Crystal, Symmetry, Method, Remark, Computed band gap with spin-orbit coupling [eV]
monoclinic IrRhYb2O6, #12, DFT-r2SCAN, -, 0.00
tetragonal Ga2Ni9Sb, #123, DFT-r2SCAN, -, 0.00
rhombohedral ZrSrSb2, #160, r2SCAN+rVV10, -, 0.00
Sc3Au4, I4/mmm, DFT-r2SCAN, -, 0.00
tetragonal AuRu2La3, #123, DFT-r2SCAN, -, 0.00
monoclinic ordered MnI2.5Cl0.5, #6, r2SCAN+U+rVV10, -, 0.00
K4NdDy3Te8, R-3m, DFT-HSE06, 4f levels left out, 1.58
La9InSn2, P4/mmm, DFT-r2SCAN, -, 0.00
orthorhombic PtFe3, #71, DFT-r2SCAN, -, 0.00
Ag4Sn3Se8, R-3m, DFT-HSE06, -, 0.00
orthorhombic Fe5WTi6, #71, DFT-r2SCAN, -, 0.00
monoclinic VSe4At, #15, r2SCAN+rVV10, -, 0.00
orthorhombic Zn5Au7La, #44, DFT-r2SCAN, -, 0.00
orthorhombic Hf3GeAs2, #71, DFT-r2SCAN, -, 0.00
orthorhombic PbSr2Li4Ge, #25, DFT-HSE06, -, 0.00
monoclinic ZrAu2Te3, #11, r2SCAN+rVV10, -, 0.00
Ca2Ag3AlSn4, P-4m2, DFT-r2SCAN, -, 0.00
tetragonal Cu2BaSbAs, #129, DFT-r2SCAN, -, 0.00
Sc3SnN2, P63/mmc, DFT-HSE06, -, 0.00
orthorhombic ordered LaTe0.75S0.25, #65, DFT-HSE06, -, 0.00
orthorhombic VAcCeN4, #63, DFT-r2SCAN, -, 0.00
monoclinic Rh2Zr6Hf, #12, DFT-r2SCAN, -, 0.00
orthorhombic Au3Pt2Ca8, #65, DFT-r2SCAN, -, 0.00
orthorhombic Sn2RhY, #63, DFT-r2SCAN, -, 0.00
orthorhombic SnTbGe, #63, DFT-r2SCAN, 4f levels left out, 0.00
monoclinic ReNaBr6, #12, r2SCAN+rVV10, -, 0.00
orthorhombic Ir3Fe, #65, DFT-r2SCAN, -, 0.00
trigonal BiLu3Se2, #164, DFT-HSE06, -, 0.00
AgSn2, I4/mcm, DFT-r2SCAN, -, 0.00
HfTi3Rh6, P21/m, DFT-r2SCAN, -, 0.00
cubic BeRu2Ta, #225, DFT-r2SCAN, -, 0.00
La4AuGa3, Pmm2, DFT-r2SCAN, -, 0.00